Task: estimate the r2SCAN+rVV10 with HSE06 band edges result for Ni incorporated on the Al sublattice in Ag1 Al1 Hg2 Te4 (space group I-42m) (at the chemical potential limit most favorable to the defect).
Answer: formation energy with Fermi level in mid gap 0.90 eV

Q: What does r2SCAN with HSE06 band edges give for a Sn-site vacancy in As3 N1 Sn2 Zn2 (space group C2) (in equilibrium with the competing phases the host would decompose into) (remark: further charges may be stable)?
A: The formation energy with Fermi level in mid gap is 1.47 eV.

Q: What does r2SCAN with HSE06 band edges give for Sb incorporated on the Sn sublattice in Ag2 Mg1 S4 Sn1 (space group P-42m) (at the chemical potential limit most favorable to the defect)?
A: The formation energy with Fermi level in mid gap is 0.72 eV.

Task: estimate the r2SCAN+rVV10 with HSE06 band edges result for a native Se interstitial in Ag1 Bi2 Cl1 Se3 (space group P2_1/m) (at the chemical potential limit most favorable to the defect) (remark: further charges may be stable).
Answer: formation energy with Fermi level in mid gap 1.62 eV

Q: What does r2SCAN with HSE06 band edges give for interstitial Al in Ca2Al2O5 (space group Ima2) (in the growth that favours it most) (remark: further charges may be stable)?
A: The formation energy with Fermi level in mid gap is 1.97 eV.

Task: estimate the r2SCAN with HSE06 band edges result for P incorporated on the Ge sublattice in Ge1 Si3 (space group P-4m2) (at the chemical potential limit most favorable to the defect) (remark: further charges may be stable).
Answer: formation energy with Fermi level in mid gap 0.26 eV

Task: estimate the r2SCAN with HSE06 band edges result for Tm incorporated on the Sr sublattice in O6 Sc2 Sr3 (space group I4/mmm) (2a site (0, 0, 0), most favorable growth conditions for the defect).
Answer: formation energy with Fermi level in mid gap -1.14 eV

Q: What does r2SCAN with HSE06 band edges give for Li on Hg's site in HgZnS2 (space group P-4m2) (in the growth that favours it most)?
A: The formation energy with Fermi level in mid gap is 0.08 eV.

Q: What does r2SCAN with HSE06 band edges give for N incorporated on the O sublattice in rhombohedral dysprosium oxide fluoride (at the chemical potential limit most favorable to the defect) (remark: further charges may be stable)?
A: The formation energy with Fermi level in mid gap is 1.38 eV.

Task: estimate the r2SCAN with HSE06 band edges result for N incorporated on the O sublattice in Mg1 O5 Sn2 (space group Cmcm) (8f position, fractional coordinates 0, 0.31, 0.06, synthesis conditions most favouring the defect).
Answer: formation energy with Fermi level in mid gap 3.05 eV

Task: estimate the r2SCAN+rVV10 with HSE06 band edges result for Cl incorporated on the S sublattice in S4 Se1 Sr5 (space group C2/m) (Wyckoff position 4i (0.4, 0, 0.1), at the chemical potential limit that most favours the defect) (remark: further charges may be stable).
Answer: formation energy with Fermi level in mid gap -1.40 eV

Q: What does r2SCAN+rVV10 with HSE06 band edges give for a native Cd interstitial in Cd2 Hg1 S3 (space group Cmc2_1) (at the chemical potential limit most favorable to the defect) (remark: further charges may be stable)?
A: The formation energy with Fermi level in mid gap is 1.02 eV.